HSE06 hybrid DFT run on tetragonal KMgAs (space group P4/nmm, no. 129) finished: theoretical direct band gap = 2.00 eV
HSE06 hybrid DFT run on KNbO3 (space group Amm2) finished: theoretical direct band gap = 4.24 eV
r²SCAN+rVV10 run on orthorhombic Sr₂PaP₃ (space group Immm, no. 71) finished: theoretical direct band gap = 1.07 eV
HSE06 hybrid DFT run on triclinic Be₁₁Si₇O₂₂N₂ (space group P1, no. 1) finished: theoretical direct band gap = 6.81 eV
HSE06 hybrid DFT run on hexagonal chromium dinitride (space group P6₃/mmc, no. 194) finished: theoretical direct band gap = 0.72 eV
HSE06 hybrid DFT run on monoclinic MgHgSb₂ (space group P2₁/c, no. 14) finished: theoretical direct band gap = 0.65 eV
HSE06 hybrid DFT run on orthorhombic AcBiO₄ (space group Cmc2₁, no. 36) finished: theoretical direct band gap = 2.31 eV, ρ = 8.96 g/cm^3, decomposition energy (negative if stable) = 21 meV per atom
HSE06 hybrid DFT run on SnMo2O8 (space group C2) finished: theoretical direct band gap = 3.50 eV
HSE06+D3 run on monoclinic SnONH (space group C2/m, no. 12) finished: theoretical direct band gap = 3.38 eV, ρ = 5.64 g/cm^3, decomposition energy (negative if stable) = 58 meV per atom
r²SCANh run on ZrWO5 (space group P-1) finished: theoretical direct band gap = 4.22 eV, bandgap calculated with spin–orbit coupling (SOC) = 3.99 eV, ρ = 6.90 g/cm^3, decomposition energy (negative if stable) = 39 meV per atom
HSE06 hybrid DFT run on triclinic Mg₂Zn₅Al₂(Br₂Cl)₂(OH)₁₄F₄ (space group P1̄, no. 2) finished: theoretical direct band gap = 3.42 eV, bandgap calculated with spin–orbit coupling (SOC) = 3.15 eV
r²SCANh run on orthorhombic Rb₂CdSiTe₂Se₂ (space group Fmm2, no. 42) finished: theoretical direct band gap = 2.62 eV, bandgap calculated with spin–orbit coupling (SOC) = 2.42 eV, ρ = 4.58 g/cm^3, decomposition energy (negative if stable) = 37 meV per atom
r²SCAN+U run on rhombohedral TiTa₃O₆ (space group R3̄, no. 148) finished: theoretical direct band gap = 0.85 eV
HSE06 hybrid DFT run on MoB2O6 (space group C2) finished: theoretical direct band gap = 5.87 eV, bandgap calculated with spin–orbit coupling (SOC) = 5.87 eV, ρ = 2.57 g/cm^3, decomposition energy (negative if stable) = 46 meV per atom
HSE06 hybrid DFT run on orthorhombic Cs₂WSe₄ (space group Pnma, no. 62) finished: theoretical direct band gap = 2.26 eV
HSE06 hybrid DFT run on PdS2 (space group R-3m) finished: theoretical direct band gap = 1.39 eV
HSE06 hybrid DFT run on rhombohedral magnesium metaborate (space group R3̄, no. 148) finished: theoretical direct band gap = 7.98 eV
HSE06 hybrid DFT run on orthorhombic KNaLi₂Mg₂Si₂S₈ (space group Pca2₁, no. 29) finished: theoretical direct band gap = 4.77 eV
HSE06 hybrid DFT run on Ba2AuO3 (space group C2/m) finished: theoretical direct band gap = 2.85 eV, bandgap calculated with spin–orbit coupling (SOC) = 2.35 eV
HSE06 hybrid DFT run on Ca3SnSe2S2 (space group P4/mmm) finished: theoretical direct band gap = 0.20 eV
HSE06 hybrid DFT run on orthorhombic LiLuTi₂O₆ (space group Pmc2₁, no. 26) finished: theoretical direct band gap = 5.02 eV
HSE06 hybrid DFT run on triclinic Ga₂Al₃SeI₉ (space group P1, no. 1) finished: theoretical direct band gap = 4.10 eV
HSE06 hybrid DFT run on Si2AsP (space group R3m) finished: theoretical direct band gap = 2.40 eV
r²SCANh run on orthorhombic PbSc₂O₄ (space group Pnma, no. 62) finished: theoretical direct band gap = 4.00 eV, bandgap calculated with spin–orbit coupling (SOC) = 3.30 eV, ρ = 6.73 g/cm^3, decomposition energy (negative if stable) = 89 meV per atom
HSE06 hybrid DFT run on Si2C (space group P42/ncm) finished: theoretical direct band gap = 2.31 eV
r²SCANh run on Ti2PoO6 (space group C2/m) finished: theoretical direct band gap = 3.23 eV, bandgap calculated with spin–orbit coupling (SOC) = 1.71 eV, ρ = 6.01 g/cm^3, decomposition energy (negative if stable) = 14 meV per atom
HSE06 hybrid DFT run on rhombohedral Ca₂BC₃O₅N₃ (space group R3, no. 146) finished: theoretical direct band gap = 5.70 eV, ρ = 2.65 g/cm^3, decomposition energy (negative if stable) = 45 meV per atom
HSE06 hybrid DFT run on monoclinic MgZnCl₄ (space group P2/m, no. 10) finished: theoretical direct band gap = 6.05 eV
HSE06 hybrid DFT run on trigonal Ca₃Cu₂Zn₂Sb₄ (space group P3̄m1, no. 164) finished: theoretical direct band gap = 0.20 eV
HSE06 hybrid DFT run on orthorhombic Li₂CuNbSe₂S₂ (space group Cmm2, no. 35) finished: theoretical direct band gap = 3.10 eV
HSE06 hybrid DFT run on K2LiAsO4 (space group P21) finished: theoretical direct band gap = 5.84 eV
HSE06 hybrid DFT run on tetragonal Cs₂CaSnCl₆ (space group P4, no. 75) finished: theoretical direct band gap = 3.40 eV, bandgap calculated with spin–orbit coupling (SOC) = 3.28 eV